First-principles data

crystal; symmetry; system; method; calculated band gap with all the Li removed [eV]
LiNiVO4; Imma; element: Li; r²SCAN+U; 0.61
Li2NiMnO4; P2/m; element: Li; r²SCAN+U; 1.64
LiZnFeF₆; #113; element: Li; r²SCAN+U; 0.17